Within r2SCAN, TiPt6Zn in P4/mmm is found to have a net magnetic moment μ of 0.00 μB/atom.